Relaxed structures from a DFT study of an ordered alloy with Se on 1 of 16 Ge sites in Ge (Fd-3m); neutral Ge15Se cell of symmetry F-43m, in shear on (111) along [11-2]

They can include metastable forms, forms that only their symmetry keeps from distorting, and reference structures, such as a clean host or a free molecule. Many lattices were held, and may come from another functional.

The crystal with its guest (Ge15Se), relaxed in RPBE with its shear strain held at 14% and its other strains free:
{"group": "Cm", "cell": {"a": 14.002, "b": 8.331, "c": 8.9, "beta": 128.79}, "sites": [["Ge", "2a", 0.0035, 0, 0.5026], ["Ge", "2a", 0.373, 0.5, 0.6025], ["Ge", "2a", 0.374, 0.5, 0.1434], ["Ge", "2a", 0.3787, 0, 0.6266], ["Ge", "2a", 0.3788, 0, 0.1318], ["Ge", "2a", 0.493, 0, 0.9928], ["Ge", "2a", 0.4986, 0, 0.4984], ["Ge", "4b", 0.1301, 0.2524, 0.6306], ["Ge", "4b", 0.1305, 0.258, 0.1314], ["Ge", "4b", 0.2476, 0.2481, 0.4971], ["Ge", "4b", 0.2478, 0.248, 0.9979], ["Se", "2a", 0.4883, 0.5, 0.988]]}

The crystal with its guest (Ge15Se), relaxed in RPBE with its shear strain held at 17.5% and its other strains free:
{"group": "Cm", "cell": {"a": 13.926, "b": 8.327, "c": 9.042, "beta": 129.84}, "sites": [["Ge", "2a", 0.0036, 0, 0.5026], ["Ge", "2a", 0.3738, 0.5, 0.602], ["Ge", "2a", 0.3749, 0.5, 0.1452], ["Ge", "2a", 0.3803, 0, 0.1335], ["Ge", "2a", 0.3804, 0, 0.628], ["Ge", "2a", 0.4913, 0, 0.9912], ["Ge", "2a", 0.4982, 0, 0.4979], ["Ge", "4b", 0.131, 0.2568, 0.1319], ["Ge", "4b", 0.1318, 0.2524, 0.6322], ["Ge", "4b", 0.2468, 0.2475, 0.4964], ["Ge", "4b", 0.2468, 0.2475, 0.997], ["Se", "2a", 0.4849, 0.5, 0.9847]]}

The crystal with its guest (Ge15Se), relaxed in RPBE with its shear strain held at 21% and its other strains free:
{"group": "Cm", "cell": {"a": 13.854, "b": 8.328, "c": 9.178, "beta": 130.95}, "sites": [["Ge", "2a", 0.0027, 0, 0.5017], ["Ge", "2a", 0.3749, 0.5, 0.6032], ["Ge", "2a", 0.3752, 0.5, 0.146], ["Ge", "2a", 0.3822, 0, 0.1352], ["Ge", "2a", 0.3822, 0, 0.6297], ["Ge", "2a", 0.4901, 0, 0.99], ["Ge", "2a", 0.4975, 0, 0.4973], ["Ge", "4b", 0.132, 0.2557, 0.1327], ["Ge", "4b", 0.1329, 0.252, 0.6332], ["Ge", "4b", 0.2458, 0.2467, 0.9956], ["Ge", "4b", 0.2459, 0.2469, 0.496], ["Se", "2a", 0.482, 0.5, 0.9821]]}

The crystal with its guest (Ge15Se), relaxed in RPBE with its shear strain held at 24.5% and its other strains free:
{"group": "Cm", "cell": {"a": 13.783, "b": 8.343, "c": 9.31, "beta": 132.07}, "sites": [["Ge", "2a", 0.0021, 0, 0.5013], ["Ge", "2a", 0.3761, 0.5, 0.1468], ["Ge", "2a", 0.3761, 0.5, 0.6046], ["Ge", "2a", 0.3835, 0, 0.1365], ["Ge", "2a", 0.3835, 0, 0.6308], ["Ge", "2a", 0.4883, 0, 0.9882], ["Ge", "2a", 0.4968, 0, 0.4966], ["Ge", "4b", 0.1328, 0.2553, 0.1333], ["Ge", "4b", 0.1343, 0.2519, 0.6345], ["Ge", "4b", 0.2448, 0.2465, 0.9944], ["Ge", "4b", 0.245, 0.2467, 0.4953], ["Se", "2a", 0.4798, 0.5, 0.9803]]}

The crystal with its guest (Ge15Se), relaxed in RPBE with its shear strain held at 28% and its other strains free:
{"group": "Cm", "cell": {"a": 13.715, "b": 8.362, "c": 9.439, "beta": 133.2}, "sites": [["Ge", "2a", 0.001, 0, 0.5002], ["Ge", "2a", 0.3771, 0.5, 0.1472], ["Ge", "2a", 0.3774, 0.5, 0.6064], ["Ge", "2a", 0.3847, 0, 0.1376], ["Ge", "2a", 0.3849, 0, 0.6322], ["Ge", "2a", 0.4865, 0, 0.9864], ["Ge", "2a", 0.496, 0, 0.4957], ["Ge", "4b", 0.1337, 0.2548, 0.1342], ["Ge", "4b", 0.1356, 0.2514, 0.6357], ["Ge", "4b", 0.2437, 0.2464, 0.9933], ["Ge", "4b", 0.2441, 0.2466, 0.4946], ["Se", "2a", 0.4781, 0.5, 0.9787]]}

The crystal with its guest (Ge15Se), relaxed in RPBE with its shear strain held at 35% and its other strains free:
{"group": "Cm", "cell": {"a": 13.585, "b": 8.384, "c": 9.532, "beta": 134.47}, "sites": [["Ge", "2a", 0, 0.5, 0.0168], ["Ge", "2a", 0.0001, 0, 0.5059], ["Ge", "2a", 0.0002, 0.5, 0.5043], ["Ge", "2a", 0.2319, 0.5, 0.853], ["Ge", "2a", 0.2478, 0, 0.8585], ["Ge", "2a", 0.252, 0.5, 0.3627], ["Ge", "2a", 0.2683, 0, 0.3895], ["Ge", "4b", 0.2493, 0.2544, 0.508], ["Ge", "4b", 0.2507, 0.2456, 0.0094], ["Ge", "4b", 0.4999, 0.2496, 0.3618], ["Ge", "4b", 0.4999, 0.2462, 0.8628], ["Se", "2a", 0.5, 0.5, 0.0253]]}

The crystal with its guest (Ge15Se), relaxed in RPBE with its shear strain held at 38.5% and its other strains free:
{"group": "Cm", "cell": {"a": 13.479, "b": 8.292, "c": 9.326, "beta": 133.07}, "sites": [["Ge", "2a", 0.0067, 0, 0.5102], ["Ge", "2a", 0.0282, 0.5, 0.5426], ["Ge", "2a", 0.2314, 0.5, 0.9038], ["Ge", "2a", 0.2494, 0.5, 0.3432], ["Ge", "2a", 0.2494, 0, 0.8592], ["Ge", "2a", 0.2781, 0, 0.3498], ["Ge", "2a", 0.4942, 0, 0.0038], ["Ge", "4b", 0.0166, 0.2554, 0.376], ["Ge", "4b", 0.2509, 0.2433, 0.4852], ["Ge", "4b", 0.251, 0.2224, 0.0428], ["Ge", "4b", 0.4846, 0.2571, 0.8444], ["Se", "2a", 0.4566, 0.5, 0.9907]]}

The crystal with its guest (Ge15Se), relaxed in RPBE with its shear strain held at 31.5% and its other strains free:
{"group": "Cm", "cell": {"a": 13.664, "b": 8.379, "c": 9.571, "beta": 134.37}, "sites": [["Ge", "2a", 0.377, 0.5, 0.1463], ["Ge", "2a", 0.3782, 0.5, 0.609], ["Ge", "2a", 0.3871, 0, 0.6349], ["Ge", "2a", 0.3873, 0, 0.1396], ["Ge", "2a", 0.4859, 0, 0.9858], ["Ge", "2a", 0.4952, 0, 0.4952], ["Ge", "2a", 0.4979, 0.5, 0.4975], ["Ge", "4b", 0.1357, 0.254, 0.1359], ["Ge", "4b", 0.1363, 0.2503, 0.6362], ["Ge", "4b", 0.2425, 0.2456, 0.9916], ["Ge", "4b", 0.243, 0.246, 0.4938], ["Se", "2a", 0.4764, 0.5, 0.9769]]}
